DFT results

Q: What does r2SCAN+rVV10 give for NaV2HS2 (space group P4/mmm)?
A: The net moment is 0.00 μB per atom.

Q: What does GGA-PBE give for PrLuTe3 (space group Cmcm) (remark: 4f moments left out)?
A: The net moment is 0.00 μB per atom.

Q: What does GGA-PBE give for calcium dodecaboride (space group Fm-3m)?
A: The net moment is 0.00 μB per atom.

Task: estimate the r2SCANh result for KBaNbS4 (space group I-4).
Answer: net moment 0.00 μB per atom

Task: estimate the GGA-PBE result for lithium metathioborate (space group Pna21).
Answer: net moment 0.00 μB per atom

Q: What does r²SCAN give for YSn (space group Cmcm)?
A: The net moment is 0.00 μB per atom.

Q: What does r2SCAN+rVV10 give for lead selenide (space group R3c)?
A: The net moment is 0.00 μB per atom.

Task: estimate the HSEsol result for KBi2Br7 (space group P-1).
Answer: net moment 0.00 μB per atom

Task: estimate the r²SCAN result for ordered Ga0.5Al0.5F2 (space group Cmcm).
Answer: net moment 0.00 μB per atom

Task: estimate the r2SCAN+D3 result for hafnium dichloride (space group Pnma).
Answer: net moment 0.00 μB per atom

Q: What does r²SCAN give for Zr8Co9Sb8 (space group F-43m)?
A: The net moment is 0.12 μB per atom.

Q: What does r2SCAN+rVV10 give for calcium bismuthide (space group Cmc21)?
A: The net moment is 0.00 μB per atom.

Q: What does r²SCAN give for Sr2Cu6P5 (space group I4/mmm)?
A: The net moment is 0.00 μB per atom.

Task: estimate the r2SCAN+rVV10 result for SrGeTeO6 (space group P312).
Answer: net moment 0.00 μB per atom

Q: What does r²SCAN give for VNi6Be (space group P4/mmm)?
A: The net moment is 0.08 μB per atom.

Q: What does r²SCAN give for ordered Ga0.5Al0.5P (space group P-4m2)?
A: The net moment is 0.00 μB per atom.

Task: estimate the GGA-PBEsol result for spinel Cu2GeO4.
Answer: net moment 0.00 μB per atom

Q: What does GGA-PBE give for Ba2MnCu3Sb4 (space group P-4m2)?
A: The net moment is 0.38 μB per atom.

Task: estimate the r2SCAN+rVV10 result for ordered Cs0.2K0.8Br (space group Immm).
Answer: net moment 0.00 μB per atom

Q: What does GGA-PBEsol give for Cs2NaInF6 (space group Fm-3m)?
A: The net moment is 0.00 μB per atom.

Q: What does r²SCAN give for LiMgRhSi (space group F-43m)?
A: The net moment is 0.00 μB per atom.

Q: What does r2SCAN+rVV10 give for K2NiBr6 (space group P4/mnc)?
A: The net moment is 0.00 μB per atom.

Task: estimate the r²SCAN result for SrAu2Zn2 (space group I4/mmm).
Answer: net moment 0.00 μB per atom

Task: estimate the r²SCAN result for Ca2Mn2CoSi3 (space group P4/nmm).
Answer: net moment 0.04 μB per atom

Q: What does r²SCAN give for vanadium diboride (space group R-3m)?
A: The net moment is 0.00 μB per atom.

Task: estimate the r²SCAN result for ReMn3C (space group P4/mmm).
Answer: net moment 0.43 μB per atom

Task: estimate the r2SCAN+rVV10 result for CsAgUS3 (space group Cmcm).
Answer: net moment 0.33 μB per atom

Task: estimate the r2SCAN+U result for Hg7Mn3F20 (space group R-3m).
Answer: net moment 0.00 μB per atom

Q: What does r²SCAN give for Sc3SbTe3 (space group Amm2)?
A: The net moment is 0.00 μB per atom.

Q: What does r²SCAN give for ThSbN (space group Cmcm)?
A: The net moment is 0.00 μB per atom.

Task: estimate the HSEsol result for LiGaSiS4 (space group I-4).
Answer: net moment 0.00 μB per atom

Task: estimate the r2SCAN+U result for rock-salt manganese(II) oxide (space group Fm-3m).
Answer: net moment 0.00 μB per atom